First-principles data

Formula & Symmetry & Case & Theory & Remark & RPBE dissociative adsorption energy of H2O (adjacent fragments) [eV] \\
\hline
Ni2ZnAl(110) surface & Fm-3m, #225 & - & RPBE & on (110), O next to Al and Ni, H to Ni & -0.64 \\
Cu6Sn5 & C2/c & (112) surface & RPBE & on (112), O next to Cu and Sn, H to Cu & 0.56 \\
rock-salt niobium monocarbide(100) surface & - & - & RPBE & on (100), O next to Nb, H to C & 0.07 \\
Fe6AlB6 & Cmmm & (010) surface & RPBE & on (010), next to Al & -1.18 \\